Calculated properties

tetragonal GaS2 (P-4m2, no. 115)
functional: r2SCAN+rVV10
ρ_calc: 3.00 g/cc
signed distance to the hull of all other phases (positive above): 273 meV/atom
atomization energy per atom: 3.47 eV per atom

orthorhombic Cr2SnO5 (Pnna, no. 52)
functional: r2SCAN+U+rVV10
ρ_calc: 5.94 g/cc
signed distance to the hull of all other phases (positive above): 120 meV/atom

monoclinic SrLaFeRuO6 (P2_1, no. 4)
functional: r²SCAN
ρ_calc: 6.56 g/cc
signed distance to the hull of all other phases (positive above): 9 meV/atom
atomization energy per atom: 5.79 eV per atom

FePdAl2 (P4/mmm)
functional: r²SCAN
ρ_calc: 6.91 g/cc
signed distance to the hull of all other phases (positive above): 10 meV/atom
atomization energy per atom: 4.57 eV per atom
density of states at the Fermi level: 0.25 per eV per atom

tetragonal Sr4SnRuO8 (P4/mmm, no. 123)
functional: r²SCAN
ρ_calc: 5.80 g/cc
signed distance to the hull of all other phases (positive above): 15 meV/atom
atomization energy per atom: 5.30 eV per atom
density of states at the Fermi level: 0.18 per eV per atom

tetragonal Ru2VO6 (P4_2/mnm, no. 136)
functional: r2SCAN+U
ρ_calc: 6.23 g/cc
density of states at the Fermi level: 0.239 per eV per atom

HgSnAs2 (I-42d)
functional: r2SCAN+rVV10
ρ_calc: 6.93 g/cc
signed distance to the hull of all other phases (positive above): 18 meV/atom
atomization energy per atom: 2.62 eV per atom
density of states at the Fermi level: 0.01 per eV per atom

TiSn3Sb5 (P-43n)
functional: GGA-PBEsol
ρ_calc: 6.96 g/cc
density of states at the Fermi level: 0.47 per eV per atom

LaHfSbO6 (C2/c)
functional: r2SCAN+rVV10
ρ_calc: 7.02 g/cc
signed distance to the hull of all other phases (positive above): 78 meV/atom
atomization energy per atom: 6.39 eV per atom

Nd2V3O10 (I4/mmm)
functional: r²SCAN
ρ_calc: 5.57 g/cc
signed distance to the hull of all other phases (positive above): 172 meV/atom
density of states at the Fermi level: 0.24 per eV per atom

monoclinic YRhOsS5 (C2/m, no. 12)
functional: r2SCAN+rVV10
ρ_calc: 6.48 g/cc
signed distance to the hull of all other phases (positive above): 162 meV/atom
atomization energy per atom: 5.27 eV per atom

trigonal AuSn5Ge (P3m1, no. 156)
functional: r²SCAN
ρ_calc: 6.85 g/cc
signed distance to the hull of all other phases (positive above): 39 meV/atom
atomization energy per atom: 3.37 eV per atom
density of states at the Fermi level: 0.13 per eV per atom